At the anisotropic Eliashberg theory in PBEsol level, IrTe2 (space group No. 164) shows a superconducting transition temperature from anisotropic Eliashberg theory of 3.8 K.

At the HSE06 hybrid DFT level, Al2GaLi3O6 (space group No. 33) shows a computed electronic band gap of 6.32 eV.

At the DFT (PBEsol) level, Pd2MgY2 (space group No. 127) shows a density ρ of 6.38 g/cm^3 and a Fermi-level density of states of 0.75 per eV per atom.

At the r2SCAN meta-GGA level, ZrYP (space group No. 62) shows a density ρ of 5.49 g/cm^3, an E_coh of 5.54 eV/atom and a Fermi-level density of states of 0.724 per eV per atom.

At the r2SCAN meta-GGA level, Sr4Pt3 (space group P4/mmm) shows a magnetization M of 0.00 μB/atom.

According to r2SCAN+rVV10, PbGeBr2Cl2 (space group No. 11) has a static dielectric constant κ of 42.5.

According to r2SCAN meta-GGA, Li6Zr4S11 (space group C2/m) has a density ρ of 3.18 g/cm^3, an energy relative to competing phases of 20 meV/atom and an E_coh of 4.80 eV/atom.

According to vdW-DF-cx, LuSI (space group No. 166) has a density ρ of 6.31 g/cm^3 and an energy relative to competing phases of 41 meV/atom. In the lab, LuSI (hexagonal) shows a density of 5.7 g/cm³ (X-ray density).

According to r2SCAN+rVV10, KVO3·H2O (space group No. 1) has a magnetization M of 0.00 μB/atom.

At the HSE06, on the structure from r2SCAN, of the electrons alone, at long wavelengths level, W3Y2Cs2O13 (space group No. 194) shows a refractive index n (HSE06) of 1.659 and a birefringence at the HSE06 level of 0.007.

At the anisotropic Eliashberg theory in PBEsol level, NbRaO3 (space group No. 166) shows a superconducting transition temperature from anisotropic Eliashberg theory of 0.0 K.

At the r2SCAN+rVV10 level, GaInO3 II shows a static dielectric constant κ of 11.6.

At the HSE06 hybrid DFT level, Ba2KSbS4 (space group No. 8) shows a computed lowest direct bandgap of 2.49 eV.

At the r2SCAN+rVV10 level, CaCsHCl2 (space group No. 123) shows a magnetization M of 0.00 μB/atom.

At the r2SCAN meta-GGA level, Ti2NH (space group P3m1) shows a density ρ of 4.78 g/cm^3, an energy relative to competing phases of -52 meV/atom, an E_coh of 5.43 eV/atom and a Fermi-level density of states of 0.25 per eV per atom.

According to r2SCAN+rVV10, ordered Sn2.5Si0.5O6P (space group No. 4) has a formation energy per atom of -2.03 eV/atom.